First-principles data

r2SCAN meta-GGA predicts that ordered In0.75Al0.25P (P-4m2, No. 115) (remark: without LO-TO splitting) has a highest Γ-point phonon frequency of 414 cm-1.

r2SCAN meta-GGA gives In2AlP3 (P-3m1, No. 164) (-3% (0001) biaxial strain, out-of-plane dimension fixed) an electron-phonon resistivity at 300 K of 39 micro-ohm cm.

rSCAN gives Hf2Nb2NiPd (P4mm, No. 99) (remark: doubtful: it includes the strain energy of another functional's geometry) a mixing enthalpy with respect to P4/nmm HfNbPd and P4/nmm HfNbNi of 8.739 meV per atom.

DFT (PBEsol) gives Cd2InSbO6 (R3) a conduction-band effective mass of 0.16 m0.

HSEsol predicts that FeGaSi (F-43m, No. 216) (remark: doubtful: a missing or small moment may come from starting with too little spin, or none) has a mean density of states in a window of roughly ±0.2 eV centred on EF of 0.601 states/eV per atom and a mean magnitude of the group velocity on the Fermi surface of 5.880 10⁵ m/s.

PBEsol+SOC gives Ca2CoO3 (Immm, No. 71) a mean density of states in a window of roughly ±0.2 eV centred on EF of 0.568 states/eV per atom, a maximum local spin moment of 1.249 μB and a largest absolute orbital contribution to an atom's magnetic moment of 0.138 μB.

r2SCAN meta-GGA predicts that Zr6AgGa (Pm-3, No. 200) has a ΔHf of -0.2 eV per atom.

HSE06 hybrid DFT gives FrK3F4 (Cmmm, No. 65) a calculated band gap of 7.0 eV.